Ba<sub>3</sub>HfTi<sub>2</sub>O<sub>9</sub> (No. 38), uniaxially strained by +2.4% along [001] | AM05 | calculated E<sub>g</sub> (direct) 2.997 eV
Mg3As2 (P-3m1), on the lattice of Mg3Sb2 | PBE0 | calculated E<sub>g</sub> (direct) 1.323 eV [observed: unstrained Mg3As2 (cubic, Ia-3): band gap = 2.6 eV]
CuPt-ordered GaP<sub>0.5</sub>As<sub>0.5</sub>, uniaxially strained by +1.5% along [0001] | HSE06@PBE | calculated E<sub>g</sub> (direct) 1.345 eV [observed: GaP0.5As0.5 (alloy, F-43m): smallest direct gap = 2.04 eV (polycrystal, 1e+17 carriers per cm³, 300 K, electroreflectance)]
Ba<sub>2</sub>Sc<sub>4</sub>HfZrO<sub>12</sub> (No. 6), under 4 GPa | DFT-PBEsol | calculated E<sub>g</sub> (direct) 3.623 eV